Relaxed structures from a DFT study of an Al vacancy near the interface of SiO2 on the polar faces of Al0.25Ga0.75N

They can include metastable forms and reference structures, such as a clean host or a free molecule. Learned potentials proposed many of the starting structures, and made any amorphous part.

A periodic cell (Al39Ga118H12N150O146Si66, charge -1, net moment 2 μB), relaxed in HSE06:
531
Lattice="11.0371 11.4701 0 -11.9201 11.4701 0 0.8757 -0.6175 24.9292" pbc="T T T"
N -2.987 7.175 0.521
N -9.169 8.839 0.454
N 2.318 8.833 0.468
N -3.412 18.65 0.479
N -6.847 11.067 0.605
N 4.634 11.06 0.598
N -2.065 4.16 0.696
N 3.307 5.718 0.735
N 0.172 6.446 0.723
N -6.057 7.937 0.706
N 5.434 7.933 0.699
N -2.504 15.622 0.681
N -5.672 16.364 0.746
N 2.862 17.182 0.727
N -0.268 17.911 0.712
N 5.804 16.362 0.753
N -1.149 21.037 0.844
N -1.092 1.138 0.935
N 1.047 3.396 0.859
N -0.711 9.561 0.861
N -3.687 10.327 0.874
N 7.795 10.323 0.858
N -10.025 11.889 0.877
N 1.458 11.883 0.883
N -1.539 12.6 0.934
N -4.686 13.376 0.875
N 6.795 13.374 0.877
N 0.603 14.86 0.852
N -7.774 14.165 0.956
N 3.702 14.155 0.957
Ga -7.379 9.305 1.232
Ga 4.108 9.298 1.238
Ga -3.879 16.875 1.241
Ga -1.611 19.185 1.228
Ga -3.443 5.402 1.269
Ga 1.934 7.034 1.291
Ga -1.175 7.71 1.251
Ga -4.256 8.516 1.329
Ga 7.23 8.509 1.313
Al -10.412 10.068 1.286
Al 1.069 10.06 1.295
Ga -8.163 12.323 1.33
Ga 3.319 12.31 1.335
Ga -0.755 16.165 1.343
Ga 1.491 18.503 1.273
Ga -2.453 2.396 1.413
Ga 2.802 3.974 1.437
Ga -0.312 4.7 1.353
Al 5.032 6.175 1.389
Al 9.504 10.859 1.434
Ga -5.119 11.56 1.369
Ga 6.358 11.555 1.361
Ga -2.897 13.862 1.412
Ga 2.357 15.438 1.428
Al 4.585 17.643 1.385
Al 0.607 1.66 1.467
Al -1.979 10.854 1.451
Al 0.162 13.122 1.46
Ga -6.001 14.643 1.506
Ga 5.476 14.64 1.502
N -1.191 7.721 3.222
N -7.357 9.234 3.228
N 4.125 9.23 3.235
N 1.123 9.979 3.213
N -3.866 16.917 3.223
N -1.624 19.195 3.203
N 0.68 21.459 3.202
N 0.646 1.653 3.327
N -0.291 4.697 3.293
N -3.428 5.453 3.251
N 5.024 6.226 3.285
N 1.99 7.023 3.271
N -4.306 8.487 3.271
N 7.173 8.484 3.262
N -2.018 10.796 3.318
N 9.47 10.802 3.304
N -5.132 11.563 3.313
N 6.341 11.564 3.308
N -8.176 12.333 3.296
N 3.306 12.322 3.302
N 0.198 13.117 3.319
N -0.735 16.162 3.284
N 4.58 17.694 3.282
N 1.548 18.489 3.255
N 2.825 4.002 3.364
N -2.931 13.876 3.351
N 8.553 13.883 3.352
N -5.996 14.678 3.412
N 5.483 14.684 3.409
N 2.38 15.472 3.358
Ga -1.133 1.131 3.929
Ga -2.066 4.218 3.932
Al -5.142 4.982 3.924
Al 3.281 5.753 3.922
Ga 0.183 6.487 3.889
Ga -2.949 7.226 3.906
Al -6.041 7.993 3.873
Al 5.432 7.992 3.895
Al 2.411 8.764 3.917
Ga -0.68 9.5 3.869
Ga -3.803 10.279 3.924
Ga 7.684 10.284 3.892
Ga -6.89 11.027 3.929
Ga -9.952 11.805 3.88
Ga 1.52 11.799 3.874
Ga -1.58 12.595 3.933
Ga 3.698 14.132 3.942
Ga 0.604 14.907 3.945
Ga -2.514 15.681 3.925
Al -5.58 16.449 3.921
Al 2.836 17.223 3.908
Ga -0.259 17.952 3.87
Ga -3.383 18.684 3.872
Al 1.959 20.234 3.885
Ga -1.118 20.974 3.858
Ga 1.051 3.447 3.957
Ga 4.589 11.01 3.951
Ga -4.696 13.349 3.976
Ga 6.786 13.354 3.959
Ga -7.781 14.136 3.962
N 3.247 5.761 5.805
N -6.045 8.032 5.78
N 5.427 8.04 5.813
N 2.442 8.751 5.85
N -0.689 9.511 5.809
N 7.658 10.325 5.838
N -9.96 11.818 5.821
N 1.507 11.816 5.81
N -5.559 16.44 5.798
N 5.906 16.453 5.815
N 2.813 17.234 5.806
N -0.229 17.92 5.84
N -3.36 18.703 5.813
N 1.984 20.215 5.808
N -1.12 20.985 5.806
N 1.016 3.455 5.882
N -2.012 4.228 5.874
N 0.205 6.459 5.855
N -2.935 7.251 5.854
N -3.838 10.31 5.875
N -6.864 11.014 5.889
N 4.62 11.007 5.922
N -1.582 12.581 5.863
N 9.903 12.593 5.862
N -4.709 13.309 5.904
N 6.775 13.33 5.886
N -7.787 14.13 5.896
N 3.694 14.137 5.872
N 0.575 14.914 5.872
N -2.454 15.681 5.867
Al 1.955 6.983 6.428
Ga 7.205 8.506 6.407
Ga 1.068 10.04 6.45
Ga 9.458 10.789 6.434
Al 6.365 11.574 6.446
Ga 8.564 13.884 6.447
Ga 2.357 15.438 6.447
Al -0.715 16.165 6.446
Al 1.509 18.458 6.415
Ga -1.592 19.209 6.443
Ga 0.641 21.511 6.449
Ga 0.646 1.636 6.47
Ga 2.802 3.978 6.48
Al -0.269 4.707 6.468
Ga -3.377 5.47 6.522
Ga -1.151 7.745 6.474
Ga -4.283 8.51 6.5
Al -7.315 9.26 6.452
Ga -2.028 10.78 6.451
Al -5.135 11.559 6.486
Ga -8.201 12.323 6.486
Ga 3.26 12.331 6.453
Ga 0.192 13.093 6.473
Ga -2.919 13.865 6.456
Ga -5.999 14.67 6.499
Ga 5.475 14.667 6.481
Ga -3.823 16.93 6.509
Ga 4.591 17.724 6.498
Ga 5.036 6.236 6.553
Al 4.178 9.251 6.596
N 1.943 6.964 8.321
N 7.475 8.559 8.312
N 6.387 11.625 8.329
N -0.71 16.133 8.328
N 1.519 18.441 8.316
N 0.681 1.586 8.41
N 2.808 3.915 8.408
N -0.271 4.676 8.354
N 5.068 6.075 8.43
N -1.179 7.767 8.416
N -7.276 9.233 8.364
N -10.378 10.102 8.413
N 1.029 10.122 8.398
N -2.033 10.766 8.382
N 9.486 10.788 8.375
N -5.139 11.563 8.379
N -8.229 12.357 8.437
N 3.207 12.435 8.389
N 0.224 13.051 8.412
N -2.917 13.843 8.372
N 8.567 13.88 8.362
N -6.014 14.657 8.446
N 5.446 14.711 8.433
N 2.383 15.417 8.379
N -1.592 19.229 8.389
N -3.422 5.446 8.472
N -6.392 6.253 8.489
N -4.323 8.478 8.46
N 4.112 9.368 8.528
N -3.851 16.897 8.463
Ga 2.296 8.775 8.886
Ga 4.595 11.206 8.901
Ga 9.905 12.607 8.938
Al -7.781 14.16 8.934
Al 3.686 14.183 8.926
Ga -0.28 17.919 8.928
Ga 1.968 20.237 8.912
Ga -2.033 4.181 9.028
Ga 3.341 5.708 9.03
Ga 0.156 6.469 8.965
Ga -3.801 10.277 9.002
Ga 7.691 10.344 8.988
Ga -6.898 11.046 9.022
Ga -1.587 12.564 8.972
Ga -4.687 13.363 9.016
Ga 6.805 13.414 9.017
Ga 0.615 14.857 9.028
Ga -2.477 15.619 9.008
Ga 2.862 17.168 9.021
Ga -1.102 20.998 9.038
Ga 1.055 3.394 9.058
Ga -2.94 7.24 9.107
Al -6.03 8.01 9.15
Ga -0.698 9.542 9.095
Al 1.526 11.837 9.056
Al -9.941 11.85 9.053
Al -5.596 16.42 9.12
Al 5.9 16.43 9.135
Ga -3.341 18.655 9.109
Al 4.263 9.195 10.556
N 2.466 8.71 10.848
N 9.881 12.612 10.838
N -7.813 14.194 10.771
N 3.67 14.173 10.758
N 1.945 20.156 10.849
N -2.016 4.111 10.94
N 0.223 6.507 10.89
N -3.755 10.282 10.919
N 7.744 10.287 10.903
N 4.63 11.037 10.87
N -1.588 12.573 10.873
N -2.453 15.557 10.918
N -0.24 17.937 10.852
N 1 3.297 11.014
N 3.239 5.722 11.027
N -2.921 7.236 11.043
N -6.929 11.02 11.008
N 1.585 11.832 10.997
N -9.913 11.863 11.013
N -4.64 13.366 10.966
N 6.846 13.386 10.963
N 0.583 14.768 10.97
N 2.795 17.187 11
N -3.31 18.685 11.037
N -1.047 21.034 11.039
N -6.111 8.074 11.142
N -0.607 9.569 11.066
N -5.573 16.372 11.106
N 5.888 16.396 11.096
Al 1.954 6.995 11.216
Al 1.474 18.416 11.164
N 5.512 7.985 11.295
Ga 9.502 10.841 11.392
Ga 3.4 12.41 11.443
Ga -0.249 4.694 11.539
Ga -2.001 10.811 11.532
Ga -5.1 11.568 11.507
Ga 6.386 11.574 11.513
Ga -8.093 12.475 11.504
Al -2.872 13.821 11.539
Ga -0.691 16.121 11.513
Al 0.547 1.518 11.592
Ga 2.77 3.894 11.642
Al -7.507 9.332 11.647
Ga -10.27 10.051 11.569
Al 0.148 12.991 11.551
Al 8.603 13.841 11.558
Ga -6.075 14.53 11.56
Ga 5.394 14.536 11.564
Ga 2.341 15.341 11.629
Ga -3.735 16.848 11.646
Ga -3.302 5.407 11.659
Ga -1.11 7.752 11.74
Ga -4.23 8.536 11.684
Ga 7.353 8.53 11.702
Ga 1.239 10.018 11.706
Ga -1.522 19.189 11.723
Ga 4.997 6.146 11.832
Ga 4.551 17.681 11.8
O -6.878 13.44 13.026
O 4.629 13.442 13.007
O 0.131 0.766 13.139
O -8.775 9.729 13.107
H 2.82 3.779 13.167
O -0.201 12.473 13.178
O 8.874 13.539 13.238
O -2.618 13.602 13.236
H 2.396 15.281 13.153
H -1.3 19.329 13.239
O -0.134 5.165 13.28
H -1.005 7.836 13.266
O -4.983 11.404 13.279
O 6.486 11.38 13.275
O -0.541 16.59 13.253
O -2.826 5.232 13.389
O 1.741 9.693 13.431
O -3.227 16.71 13.365
O -3.954 8.926 13.455
O 7.559 8.903 13.463
O 4.511 17.53 13.632
O 4.95 6.046 13.659
O -2.388 11.046 13.711
Si -1.622 12.56 13.938
Si -3.97 10.423 14.024
O 8.968 11.023 14.046
Si 9.795 12.465 14.006
Si 7.409 10.374 14.102
Si -1.44 5.251 14.2
Si -1.844 16.684 14.177
O 3.213 7.756 14.545
Si -6.754 13.745 14.633
Si 4.714 13.729 14.618
Si -8.468 9.27 14.686
Si 2.661 9.28 14.674
O 3.977 10.237 14.744
O 2.793 19.154 14.658
O -5.562 14.866 14.755
O 5.873 14.885 14.77
Si 4.064 6.432 14.947
O -7.067 10.007 14.925
Si 3.662 17.814 14.97
O -8.209 14.232 15.148
O 3.235 14.174 15.11
O -1.348 4.018 15.234
O 2.941 5.281 15.243
O -1.462 6.562 15.189
O -1.788 15.459 15.221
O 2.519 16.683 15.231
O -1.837 18 15.156
O -0.807 1.479 15.482
O 6.592 10.296 15.517
O -4.547 10.511 15.547
O -6.37 12.477 15.547
O 5.108 12.474 15.535
O -1.322 12.917 15.486
O 1.133 3.276 15.683
Si 5.081 10.872 15.747
O 0.674 14.698 15.705
Si 2.662 3.797 15.816
O -9.582 9.573 15.819
Si -6.099 10.919 15.843
Si 2.21 15.202 15.81
O -3.798 5.59 15.902
O -4.207 17.063 15.853
Si -0.426 2.972 16.006
Si -0.89 14.405 16.014
Si -4.849 15.559 16.042
O 1.852 9.378 16.067
Si 6.622 15.539 16.056
Si -3.005 18.126 16.246
O 4.958 6.645 16.335
Si -2.602 6.658 16.31
O -6.486 6.548 16.353
O 8.619 8.254 16.456
O -2.927 8.245 16.585
O -1.004 21.103 16.583
O -0.645 9.622 16.736
O -3.848 14.498 16.742
O 7.661 14.486 16.697
O -6.063 15.784 17.093
Si 0.508 20.864 17.138
O 5.444 15.712 17.159
Si 0.856 9.327 17.308
Si 9.458 9.387 17.264
O 4.587 10.535 17.252
O -6.559 10.571 17.346
O 2.929 3.823 17.388
Si -2.097 9.373 17.416
O 2.513 15.24 17.376
O 8.578 10.732 17.494
O -0.9 3.044 17.571
Si 5.519 5.802 17.634
O -1.357 14.51 17.575
O -2.957 10.725 17.687
Si 5.097 17.201 17.68
O -2.512 17.643 17.712
O -2.077 6.147 17.757
O 0.624 19.405 17.886
Si -2.463 2.943 18.039
O 0.919 7.878 18.064
Si -2.914 14.438 18.072
O -10.109 10.538 18.227
O 1.304 10.49 18.365
O -4.616 6.242 18.518
O 6.862 6.293 18.458
O 4.342 5.643 18.725
Si 2.633 16.051 18.743
O 3.898 17.067 18.746
Si 3.096 4.606 18.764
Si 4.796 10.97 18.793
Si 7.933 11.464 18.813
O 8.331 13.017 18.789
O -2.068 20.401 18.773
Si -3.105 5.734 18.937
O -1.697 8.913 18.922
Si -6.588 11.012 18.897
O 6.357 11.302 18.937
O -3.113 13.066 18.88
O 1.33 16.993 18.949
Si -3.552 17.256 18.891
Si -3.512 11.516 19.006
O -2.954 4.121 19.057
O 1.785 5.502 19.066
O 3.97 12.342 19.092
O -7.489 12.352 19.072
O -3.397 15.646 19.055
O -5.082 11.41 19.24
Si 0.902 18.525 19.246
Si 1.32 7.016 19.383
O 3.371 3.406 19.798
O -7.106 9.737 19.774
O 4.364 9.719 19.756
Si -10.304 11.082 19.756
O 2.86 14.866 19.805
Si 1.169 11.063 19.877
O 2.073 1.146 19.99
O 2.136 19.244 19.998
O 2.557 7.778 20.084
Si 9.875 9.854 20.11
O 8.549 10.756 20.138
O 1.612 12.607 20.057
Si -8.365 13.301 20.066
Si 3.094 13.294 20.084
O 11.106 10.894 20.152
O -3.067 17.977 20.247
O -0.394 18.383 20.23
O -2.621 6.433 20.307
Si -1.607 9.832 20.26
O -2.875 10.813 20.321
O -0.351 10.835 20.34
O 0.052 6.835 20.388
Si -8.27 9.084 20.699
Si 3.234 9.087 20.74
O -9.435 10.201 20.792
O 2.105 10.231 20.893
Si -1.789 18.614 21.011
Si -1.367 7.088 21.097
O -1.961 20.207 21.257
O -1.547 8.676 21.366
O -7.576 13.331 21.472
O 3.91 13.354 21.476
O -6.127 11.208 22.109
O 5.371 11.219 22.091
O -7.864 8.648 22.215
O 3.658 8.658 22.257
O -1.851 17.951 22.52
O -1.43 6.44 22.605
Si -6.67 12.629 22.586
Si 4.81 12.63 22.581
O 5.364 4.209 23.234
O -5.354 8.639 23.181
O 6.159 8.641 23.181
O 4.922 15.683 23.229
O 0.005 4.295 23.299
O 1.582 7.309 23.272
O -0.449 15.78 23.281
O 1.118 18.789 23.268
O -1.252 1.927 23.39
O -2.695 4.095 23.404
O 2.772 4.702 23.364
O -4.098 6.251 23.429
O 7.406 6.264 23.405
O -5.48 13.42 23.353
O -1.681 13.392 23.375
O 5.99 13.421 23.366
O -3.133 15.562 23.387
O 2.325 16.172 23.353
O 1.563 0.874 23.515
Ga -5.453 10.378 23.548
Ga 6.03 10.38 23.535
O 1.119 12.328 23.524
O 4.686 6.619 23.564
O -2.779 8.323 23.627
O 8.742 8.341 23.577
Si 2.728 8.371 23.575
O -1.141 10.334 23.645
O 10.348 10.353 23.641
O -3.708 10.903 23.6
O 7.775 10.913 23.59
O 4.226 18.092 23.563
Si 2.271 19.848 23.555
Ga 1.211 5.572 23.7
Si -2.548 6.739 23.726
O -9.438 9.869 23.687
O 2.033 9.851 23.711
O -7.784 12.143 23.736
O 3.696 12.121 23.725
Ga -4.895 15.188 23.727
Ga 6.579 15.191 23.731
Ga 0.766 17.044 23.689
Si -2.96 18.227 23.67
Si -1.259 3.469 23.81
Si -1.698 14.934 23.795
Ga -0.182 0.597 23.887
Si 4.219 5.083 23.866
Si -5.338 7.243 23.863
Si 6.159 7.24 23.856
Ga -0.629 12.05 23.885
Si 3.772 16.551 23.857
Si -2.611 9.851 24.038
Si 8.876 9.862 24.019
Si -9.184 11.421 24.05
Si 2.297 11.405 24.053
H 1.951 2.762 24.765
H 0.114 9.041 24.771
H -3.847 12.722 24.781
H 7.638 12.723 24.783
H 1.508 14.223 24.758
H -0.325 20.519 24.755
H -6.811 13.579 24.872
H 4.67 13.563 24.873
